{"compound": "Ti3CrRu4", "space_group": "P4/mmm", "method": "GGA-PBEsol", "lattice constant a [Å]": 3.030, "lattice constant c [Å]": 12.03}
{"compound": "GaAlNP", "space_group": "P3m1", "method": "GGA-PBEsol", "lattice constant a [Å]": 3.500, "lattice constant c [Å]": 5.817, "density [g/cm³]": 3.812, "mean distance to the nearest neighbour [Å]": 2.035, "shortest distance between two atoms [Å]": 1.887}
{"compound": "Ga2AlB2P5", "space_group": "No. 8", "system": "germanium substituting for gallium (site 2 of 2), 1 out of 10", "method": "r2SCAN meta-GGA", "lattice constant a [Å]": 12.02, "lattice constant b [Å]": 3.570, "lattice constant c [Å]": 8.790, "mean distance from the doped site to its 4 nearest neighbours [Å]": 2.343, "change in volume per atom [%]": -0.124}
{"compound": "TiIrZn2", "space_group": "F-43m", "system": "Ta substituting for Ti, 1 in 8", "method": "r2SCAN meta-GGA", "lattice constant a [Å]": 6.122, "mean distance from the doped site to its 8 nearest neighbours [Å]": 2.675, "change in volume per atom [%]": 0.519}
{"compound": "Cd3Zn3Se5Te", "space_group": "No. 8", "method": "r2SCAN meta-GGA", "lattice constant a [Å]": 14.07, "lattice constant b [Å]": 4.220, "lattice constant c [Å]": 11.93}
{"compound": "Heusler MnCo2Si", "space_group": "Fm-3m", "system": "Ge substituting for Mn, 1 in 8", "method": "r2SCAN meta-GGA", "lattice constant a [Å]": 5.593, "mean distance from the doped site to its 8 nearest neighbours [Å]": 2.393, "change in volume per atom [%]": 0.469}
{"compound": "WC-type molybdenum monocarbide", "system": "ruthenium substituting for molybdenum, 1 out of 18", "method": "r2SCAN meta-GGA", "lattice constant a [Å]": 2.907, "lattice constant c [Å]": 2.813, "mean distance from the doped site to its 6 nearest neighbours [Å]": 2.182, "change in volume per atom [%]": -0.426}
{"compound": "Si2Te", "system": "sheet", "method": "r2SCAN meta-GGA", "lattice constant a [Å]": 3.830, "lattice constant b [Å]": 3.989, "height between the outermost atoms [Å]": 7.252}
{"compound": "YScAlInN4", "space_group": "P2/m", "method": "r2SCAN meta-GGA", "lattice constant a [Å]": 5.459, "lattice constant b [Å]": 3.244, "lattice constant c [Å]": 5.608}
{"compound": "Ba2ZnSn", "space_group": "P21/m", "method": "r2SCAN meta-GGA", "lattice constant a [Å]": 7.062, "lattice constant b [Å]": 4.830, "lattice constant c [Å]": 9.505}
{"compound": "KNaTiF6", "space_group": "No. 149", "method": "r2SCAN meta-GGA", "lattice constant a [Å]": 5.631, "lattice constant c [Å]": 5.374}
{"compound": "Ag5F3Br2", "space_group": "No. 12", "method": "GGA-PBEsol", "lattice constant a [Å]": 12.56, "lattice constant b [Å]": 3.982, "lattice constant c [Å]": 8.537, "density [g/cm³]": 7.187, "mean distance to the nearest neighbour [Å]": 2.466, "β of the conventional cell [°]": 125.1}